Calculated properties

## LaMnPoO₆ in C2/c
r²SCAN+U results
energy above hull (E_hull): 101 meV/atom
mass density: 6.42 g/cm3
ΔHf (incl. SOC): -1.947 eV atom⁻¹

## Ni2ZrTe3 in P21/m
r²SCAN+rVV10 results
heat of formation: -0.59 eV atom⁻¹

## Pb₃O₂I₂ in Pnma
r²SCAN+rVV10 results
first-neighbor distance r(Pb–O): 2.24 Å
first-neighbor distance r(Pb–I): 3.20 Å

## Gd₃Pt in Pnma
r2SCAN meta-GGA results
magnetic moment: 5.95 μ_B/atom